With r2SCAN, we obtain for the (1 1 0) face of Mg3Ru2 (P4132, no. 213) (terminated by half a layer of Mg over Mg, 2 Mg and 2 Ru) an E_vac − EF of 3.53 eV.
Calculations on the (0001) face of Sc3Rh4Cu (R-3m, no. 166) (terminated by Sc over Rh) with r2SCAN yield an E_vac − EF of 2.77 eV.
Calculations on the (1 0 0) face of Heusler MgNi2In (terminated by MgIn over 2 Ni) with r2SCAN yield an E_vac − EF of 3.51 eV.
With r2SCAN, we obtain for the (10-10) surface of YScZn2Sn2 (P63/mmc) (ending in ZnSn over YSc) an E_vac − EF of 4.45 eV.
Calculations on the (1 0 1) face of Rh2CoSn (I4/mmm, no. 139) (terminated by half a layer of Sn over Rh) with r2SCAN yield an E_vac − EF of 4.61 eV.
With r2SCAN, we obtain for the (1 1 0) face of V8N (P42/mnm, no. 136) (terminated by half a layer of V over 2 V) an E_vac − EF of 3.69 eV.
Calculations on the (110) surface of BaRuZn2Ga (P4/mmm) (ending in BaRuGa over 2 Zn) with r2SCAN yield an E_vac − EF of 3.22 eV.
With r2SCAN+rVV10, we obtain for the (0 0 1) face of LaSbOSe2 (P4/nmm, no. 129) (terminated by Se over Sb) an E_vac − EF of 4.86 eV.
With r2SCAN, we obtain for the (0 0 1) face of SrAu2Ge2 (I4/mmm, no. 139) (terminated by Sr over Ge) an E_vac − EF of 2.13 eV.
With r2SCAN, we obtain for the (0 0 1) face of Y6C3S2 (C2/m, no. 12) (terminated by 2 S over 3 Y) an E_vac − EF of 6.64 eV.
With r2SCAN+rVV10, we obtain for the (1 0 1) face of AgCuSnTe3 (P21/m, no. 11) (terminated by Sn over Te) an E_vac − EF of 4.73 eV.
Calculations on the (0001) face of Mn2S3 (R-3, no. 148) (terminated by half a layer of Mn over 3 S) with r2SCAN yield an E_vac − EF of 4.73 eV.
With r2SCAN, we obtain for the (10-11) surface of TlMo6S8 (R-3) (ending in S over Mo) an E_vac − EF of 5.32 eV.
With r2SCAN, we obtain for the (2 0 -1) face of HfNbCoSi2 (C2/m, no. 12) (terminated by Hf over NbSi) an E_vac − EF of 3.66 eV.
Calculations on the (1 0 0) face of La3Ga (Pm-3m, no. 221) (terminated by 2 La over LaGa) with r2SCAN yield an E_vac − EF of 2.92 eV.
With r2SCAN, we obtain for the (10-11) face of TbCo4B (P6/mmm, no. 191) (terminated by Co over Co and 2 Co) an E_vac − EF of 4.58 eV.